[transition-state theory with Eckart tunneling on ωB97M-V//ωB97X-D3(BJ)] the gas-phase silylation Ru(CH3)Cp(CO)2 + SiH4 → Ru(SiH3)(CH3)(CO)2 + CpH (remark: not checked against measurements; part of the path wasn't followed, so the barrier may be higher): log10 k_HPL at 100 °C (k in cm³/molecule/s) = -35.9, log10 k_HPL at 200 °C (k in cm³/molecule/s) = -31.0, log10 k_HPL at 300 °C (k in cm³/molecule/s) = -27.8, log10 k_HPL at 400 °C (k in cm³/molecule/s) = -25.4
[ωB97M-V//ωB97X-D3(BJ)] gaseous ZrCl2(OtBu), name: (tert-butoxo)dichlorozirconium (remark: not checked against measurements): first vertical ionization energy = 7.20 eV, first adiabatic ionization energy = 6.96 eV, EA_vert = 0.84 eV, electron affinity (adiabatic) = 0.95 eV, VDE of the anion = 0.99 eV
[ωB97M-V//r²SCAN+rVV10] hydrogen-terminated GaN(0001) surface, reaction H2O(g) + H* → OH* + H2(g) (exchange with a surface group; the molecule's H atom bonds to the surface group's H atom, and the rest of the molecule stays on the surface) at a surface Ga atom, θ(H) = 3/4, in-plane cell area 1.05 nm² (remark: not checked against measurements): E_ads before reaction (negative = bound) = -1.40 eV, overall reaction energy, from separated reactants to separated products = -0.37 eV, pre-desorption reaction energy, from separated reactants to adsorbed products = -0.62 eV, energy required to desorb the gaseous product = 0.25 eV
[r²SCAN on r²SCAN+rVV10 geometries] isolated slab with 3 metal-atom layers built from bulk ferroelectric Pca21 ZrO2 in the (001) orientation, polar direction c, 27 Å² surface cell with 1 H⁺ attached to the negative face and 1 OH⁻ to the positive face (remark: not checked against measurements; sensitive to the arrangement of H): vacuum level difference between the polar faces (positive minus negative) = -0.25 eV